First-principles data

According to r²SCAN, the (001) surface of Sc$_5$SnBi$_4$ (#87) (8.9 Å film) has a mean distance to the nearest neighbour of 2.930 Å, a distance between the film's outermost nuclei of 6.271 Å and a shortest distance between two atoms of 2.837 Å.
At the r²SCAN level, the (100) surface of Ca$_3$Cu$_2$Al$_7$ (#12) (4.5 Å film) shows a mean distance to the nearest neighbour of 2.664 Å, a distance between the film's outermost nuclei of 3.106 Å and a shortest distance between two atoms of 2.429 Å.
According to r²SCAN, the (101) surface of Sr$_3$Mg$_2$ (#123) (12.3 Å film) has a mean distance to the nearest neighbour of 3.607 Å, a distance between the film's outermost nuclei of 11.56 Å and a shortest distance between two atoms of 3.203 Å.
According to r²SCAN, the (010) surface of V$_3$Mo$_3$Al (#2) (11.3 Å film) has a mean distance to the nearest neighbour of 2.521 Å, a distance between the film's outermost nuclei of 10.21 Å and a shortest distance between two atoms of 2.365 Å.
At the r²SCAN level, the (110) surface of Ba$_2$SrGa (#123) (11.6 Å film) shows a mean distance to the nearest neighbour of 3.609 Å, a distance between the film's outermost nuclei of 8.889 Å and a shortest distance between two atoms of 3.398 Å.
According to r²SCAN, the (11$\bar{2}$0) surface of TiCrAlC (#187) (7.3 Å film) (remark: doubtful) has a mean distance to the nearest neighbour of 2.145 Å, a distance between the film's outermost nuclei of 6.110 Å and a shortest distance between two atoms of 1.901 Å.
According to r²SCAN, the (100) surface of BeAg2SnSe4 (I-4) (14.7 Å film) has a mean distance to the nearest neighbour of 2.382 Å, a distance between the film's outermost nuclei of 15.19 Å and a shortest distance between two atoms of 2.189 Å.
According to r²SCAN, the (010) surface of MgZnO$_2$ (#26) (11.2 Å film) has a mean distance to the nearest neighbour of 1.928 Å, a distance between the film's outermost nuclei of 9.315 Å and a shortest distance between two atoms of 1.879 Å.
According to r²SCAN, the (11-20) surface of NbTi2SiC4 (P3m1) (4.9 Å film) has a mean distance to the nearest neighbour of 1.927 Å, a distance between the film's outermost nuclei of 3.349 Å and a shortest distance between two atoms of 1.807 Å.
At the r²SCAN level, the (110) surface of Hf$_5$Pd$_3$ (#123) (4.6 Å film) shows a mean distance to the nearest neighbour of 2.678 Å, a distance between the film's outermost nuclei of 2.371 Å and a shortest distance between two atoms of 2.654 Å.
According to r²SCAN, the (10$\bar{1}$0) surface of kotulskite (palladium monotelluride) (#194) (3.6 Å film) has a mean distance to the nearest neighbour of 2.709 Å, a distance between the film's outermost nuclei of 1.900 Å and a shortest distance between two atoms of 2.709 Å.
According to r²SCAN, the (11$\bar{2}$0) surface of Hg$_3$ZnTe$_4$ (#160) (6.8 Å film) has a mean distance to the nearest neighbour of 2.724 Å, a distance between the film's outermost nuclei of 5.083 Å and a shortest distance between two atoms of 2.594 Å.
At the HSE level, the (010) surface of Ba$_2$CN$_2$I$_2$ (#12) (9.5 Å film) shows a mean distance to the nearest neighbour of 2.245 Å, a distance between the film's outermost nuclei of 8.482 Å and a shortest distance between two atoms of 1.222 Å.
At the r²SCAN level, the (110) surface of aluminum vanadate (#63) (4.5 Å film) shows a mean distance to the nearest neighbour of 1.787 Å, a distance between the film's outermost nuclei of 2.081 Å and a shortest distance between two atoms of 1.720 Å.
At the r²SCAN level, the (10$\bar{1}$1) surface of Au$_2$Ni$_3$Sn$_2$ (#166) (11.0 Å film) shows a mean distance to the nearest neighbour of 2.545 Å, a distance between the film's outermost nuclei of 10.36 Å and a shortest distance between two atoms of 2.408 Å.
According to r2SCAN+rVV10, a sheet of CrPS4 (C2/m) (1 layer) has a mean distance to the nearest neighbour of 2.099 Å, a height between the outermost atoms of 3.708 Å, a lattice constant a of 7.258 Å and a lattice constant b of 10.83 Å.
According to r2SCAN+D3(BJ), a sheet of BiIn2SbTe6 (Pm) (2 layers) has a mean distance to the nearest neighbour of 2.954 Å, a height between the outermost atoms of 17.43 Å and a mean spacing of the layers of 10.26 Å.
At the r²SCAN level, the (10$\bar{1}$0) surface of beta-calcium nitride (3.5 Å film) shows a mean distance to the nearest neighbour of 2.273 Å, a distance between the film's outermost nuclei of 2.505 Å and a shortest distance between two atoms of 2.261 Å.
According to r²SCAN, the (311) surface of nickel disilicide (#225) (19.5 Å film) has a mean distance to the nearest neighbour of 2.296 Å, a distance between the film's outermost nuclei of 18.44 Å and a shortest distance between two atoms of 2.232 Å.
According to r²SCAN, the (001) surface of Ba2CuO4 (I4/mmm) (19.1 Å film) has a mean distance to the nearest neighbour of 2.159 Å, a distance between the film's outermost nuclei of 16.68 Å and a shortest distance between two atoms of 1.885 Å.
According to r²SCAN, the (110) surface of Y$_4$IrAg$_3$ (#123) (12.4 Å film) has a mean distance to the nearest neighbour of 2.967 Å, a distance between the film's outermost nuclei of 10.25 Å and a shortest distance between two atoms of 2.757 Å.
At the r²SCAN level, the (100) surface of BaMg$_2$AgZn (#107) (4.6 Å film) shows a mean distance to the nearest neighbour of 2.802 Å, a distance between the film's outermost nuclei of 2.904 Å and a shortest distance between two atoms of 2.583 Å.
At the HSE level, the (11$\bar{2}$0) surface of MgCd$_3$SeTe$_3$ (#156) (9.0 Å film) shows a mean distance to the nearest neighbour of 2.708 Å, a distance between the film's outermost nuclei of 7.461 Å and a shortest distance between two atoms of 2.576 Å.
At the GGA-PBEsol level, the (100) surface of Ni$_3$In (#139) (5.7 Å film) shows a mean distance to the nearest neighbour of 2.504 Å, a distance between the film's outermost nuclei of 4.184 Å and a shortest distance between two atoms of 2.452 Å.